Calculated properties

At the r2SCAN+rVV10 level, C18H8S6 (P21/c) shows a mean atoms-in-molecules (AIM) charge on C of -0.12 e, a mean atoms-in-molecules (AIM) charge on H of 0.08 e and a mean atoms-in-molecules (AIM) charge on S of 0.25 e.

According to DFT (r2SCAN), YMg2Pd9 (R-3m) has a mean atoms-in-molecules (AIM) charge on Y of 1.88 e, a mean atoms-in-molecules (AIM) charge on Mg of 1.61 e and a mean atoms-in-molecules (AIM) charge on Pd of -0.57 e.

According to r2SCAN+rVV10, C15H11BrF3NO2S (P21) has a mean atoms-in-molecules (AIM) charge on C of 0.23 e, a mean atoms-in-molecules (AIM) charge on H of 0.07 e, a mean atoms-in-molecules (AIM) charge on O of -0.96 e, a mean atoms-in-molecules (AIM) charge on N of -0.58 e, a mean atoms-in-molecules (AIM) charge on S of 0.30 e and a mean atoms-in-molecules (AIM) charge on Br of -0.01 e.

According to DFT (r2SCAN), SrNi4P2 (R-3m) has a mean atoms-in-molecules (AIM) charge on Sr of 1.36 e, a mean atoms-in-molecules (AIM) charge on Ni of 0.04 e and a mean atoms-in-molecules (AIM) charge on P of -0.75 e.

At the DFT (r2SCAN) level, LaCo2BC (Cmcm) shows a mean atoms-in-molecules (AIM) charge on La of 1.60 e, a mean atoms-in-molecules (AIM) charge on Co of 0.11 e, a mean atoms-in-molecules (AIM) charge on B of -0.66 e and a mean atoms-in-molecules (AIM) charge on C of -1.16 e.

At the r2SCAN+rVV10 level, C12H24Br8Fe3N24 (P-3) shows a mean atoms-in-molecules (AIM) charge on Fe of 1.34 e, a mean atoms-in-molecules (AIM) charge on C of 0.70 e, a mean atoms-in-molecules (AIM) charge on N of -0.46 e, a mean atoms-in-molecules (AIM) charge on H of 0.12 e and a mean atoms-in-molecules (AIM) charge on Br of -0.54 e.

According to r2SCAN+rVV10, CaBi2Te4 (R-3m) has a mean atoms-in-molecules (AIM) charge on Ca of 1.45 e, a mean atoms-in-molecules (AIM) charge on Bi of 0.83 e and a mean atoms-in-molecules (AIM) charge on Te of -0.78 e.

According to DFT (r2SCAN), Ba3AgF7 (Cmcm) has a mean atoms-in-molecules (AIM) charge on Ag of 0.72 e, a mean atoms-in-molecules (AIM) charge on Ba of 1.71 e and a mean atoms-in-molecules (AIM) charge on F of -0.84 e.

At the DFT (r2SCAN) level, CsAg(SeO4)2 (C2/m) shows a mean atoms-in-molecules (AIM) charge on Cs of 0.94 e, a mean atoms-in-molecules (AIM) charge on Ag of 1.31 e, a mean atoms-in-molecules (AIM) charge on Se of 2.91 e and a mean atoms-in-molecules (AIM) charge on O of -1.01 e.

According to DFT (r2SCAN), BaCe2MnN4 (Cmcm) has a mean atoms-in-molecules (AIM) charge on Ba of 1.38 e, a mean atoms-in-molecules (AIM) charge on Ce of 1.96 e, a mean atoms-in-molecules (AIM) charge on Mn of 1.21 e and a mean atoms-in-molecules (AIM) charge on N of -1.63 e.

At the DFT (r2SCAN) level, TiAu8Al2 (C2/m) shows a mean atoms-in-molecules (AIM) charge on Ti of 1.59 e, a mean atoms-in-molecules (AIM) charge on Au of -0.70 e and a mean atoms-in-molecules (AIM) charge on Al of 2.02 e.

At the DFT (r2SCAN) level, Ag4Zn15Al (P4/mmm) shows a mean atoms-in-molecules (AIM) charge on Ag of -0.35 e, a mean atoms-in-molecules (AIM) charge on Zn of 0.04 e and a mean atoms-in-molecules (AIM) charge on Al of 0.81 e.

At the DFT (r2SCAN) level, La5Ru2Ag2 (Cmce) shows a mean atoms-in-molecules (AIM) charge on La of 1.14 e, a mean atoms-in-molecules (AIM) charge on Ru of -1.65 e and a mean atoms-in-molecules (AIM) charge on Ag of -1.20 e.

According to r2SCAN+rVV10, Ba2PtBi3 (Fmmm) has a mean atoms-in-molecules (AIM) charge on Ba of 1.31 e, a mean atoms-in-molecules (AIM) charge on Pt of -1.08 e and a mean atoms-in-molecules (AIM) charge on Bi of -0.51 e.

At the r2SCAN+rVV10 level, Ga2SnBi2 (P4/mbm) shows a mean atoms-in-molecules (AIM) charge on Ga of 0.08 e, a mean atoms-in-molecules (AIM) charge on Sn of 0.12 e and a mean atoms-in-molecules (AIM) charge on Bi of -0.14 e.

At the DFT (r2SCAN) level, Ag2InGa2 (C2/m) shows a mean atoms-in-molecules (AIM) charge on Ag of -0.32 e, a mean atoms-in-molecules (AIM) charge on In of 0.41 e and a mean atoms-in-molecules (AIM) charge on Ga of 0.12 e.

At the DFT (r2SCAN) level, SrScIn2 (P4/mmm) shows a mean atoms-in-molecules (AIM) charge on Sr of 1.20 e, a mean atoms-in-molecules (AIM) charge on Sc of 1.27 e and a mean atoms-in-molecules (AIM) charge on In of -1.24 e.

According to DFT (r2SCAN), Sr2Rh6As5 (I4/mmm) has a mean atoms-in-molecules (AIM) charge on Sr of 1.44 e, a mean atoms-in-molecules (AIM) charge on Rh of -0.23 e and a mean atoms-in-molecules (AIM) charge on As of -0.29 e.

According to DFT (r2SCAN), ordered PbZr0.75Ti0.25O3 (I4mm) has a mean atoms-in-molecules (AIM) charge on Pb of 1.39 e, a mean atoms-in-molecules (AIM) charge on Zr of 2.64 e, a mean atoms-in-molecules (AIM) charge on Ti of 2.31 e and a mean atoms-in-molecules (AIM) charge on O of -1.32 e.

At the r2SCAN+rVV10 level, ordered AgGa0.5Al0.5Te2 (I-4) shows a mean atoms-in-molecules (AIM) charge on Ag of 0.15 e, a mean atoms-in-molecules (AIM) charge on Ga of 0.72 e, a mean atoms-in-molecules (AIM) charge on Al of 1.99 e and a mean atoms-in-molecules (AIM) charge on Te of -0.75 e.

According to DFT (r2SCAN), VCo6Ga (P4/mmm) has a mean atoms-in-molecules (AIM) charge on V of 1.06 e, a mean atoms-in-molecules (AIM) charge on Co of -0.21 e and a mean atoms-in-molecules (AIM) charge on Ga of 0.23 e.

At the DFT (r2SCAN) level, P2SeO7 (Pa-3) shows a mean atoms-in-molecules (AIM) charge on P of 3.91 e, a mean atoms-in-molecules (AIM) charge on Se of 2.27 e and a mean atoms-in-molecules (AIM) charge on O of -1.44 e.

At the r2SCAN+rVV10 level, C8H24AuIP2 (Cmcm) shows a mean atoms-in-molecules (AIM) charge on Au of 0.21 e, a mean atoms-in-molecules (AIM) charge on C of -0.58 e, a mean atoms-in-molecules (AIM) charge on P of 1.98 e, a mean atoms-in-molecules (AIM) charge on H of 0.05 e and a mean atoms-in-molecules (AIM) charge on I of -0.73 e.

According to DFT (r2SCAN), RbNbNiS3 (P21/m) has a mean atoms-in-molecules (AIM) charge on Rb of 0.82 e, a mean atoms-in-molecules (AIM) charge on Ni of 0.33 e, a mean atoms-in-molecules (AIM) charge on Nb of 1.86 e and a mean atoms-in-molecules (AIM) charge on S of -1.01 e.

According to r2SCAN+U, NiAuF6 (C2/c) has a mean atoms-in-molecules (AIM) charge on Ni of 1.57 e, a mean atoms-in-molecules (AIM) charge on Au of 1.91 e and a mean atoms-in-molecules (AIM) charge on F of -0.58 e.

At the DFT (r2SCAN) level, SrY12Co6 (Im-3) shows a mean atoms-in-molecules (AIM) charge on Sr of 0.68 e, a mean atoms-in-molecules (AIM) charge on Y of 0.91 e and a mean atoms-in-molecules (AIM) charge on Co of -1.94 e.

At the DFT (r2SCAN) level, KBa2P5O15 (Pc) shows a mean atoms-in-molecules (AIM) charge on K of 0.91 e, a mean atoms-in-molecules (AIM) charge on Ba of 1.72 e, a mean atoms-in-molecules (AIM) charge on P of 3.86 e and a mean atoms-in-molecules (AIM) charge on O of -1.58 e.

At the DFT (r2SCAN) level, Ni2Bi3 (R-3c) shows a mean atoms-in-molecules (AIM) charge on Ni of -0.22 e and a mean atoms-in-molecules (AIM) charge on Bi of 0.15 e.

According to r2SCAN+rVV10, ordered K0.5Na0.5S (P-62m) has a mean atoms-in-molecules (AIM) charge on K of 0.79 e, a mean atoms-in-molecules (AIM) charge on Na of 0.87 e and a mean atoms-in-molecules (AIM) charge on S of -0.83 e.

At the r2SCAN+rVV10 level, KCeTeBr2 (Cmcm) shows a mean atoms-in-molecules (AIM) charge on K of 0.85 e, a mean atoms-in-molecules (AIM) charge on Ce of 1.81 e, a mean atoms-in-molecules (AIM) charge on Te of -1.17 e and a mean atoms-in-molecules (AIM) charge on Br of -0.75 e.

According to DFT (r2SCAN), V2Cr2Mn (Cmcm) has a mean atoms-in-molecules (AIM) charge on V of 0.51 e, a mean atoms-in-molecules (AIM) charge on Cr of -0.22 e and a mean atoms-in-molecules (AIM) charge on Mn of -0.58 e.

At the DFT (r2SCAN) level, BaPt2Ga2 (P2_1/c) shows a mean atoms-in-molecules (AIM) charge on Ba of 1.36 e, a mean atoms-in-molecules (AIM) charge on Pt of -1.13 e and a mean atoms-in-molecules (AIM) charge on Ga of 0.45 e.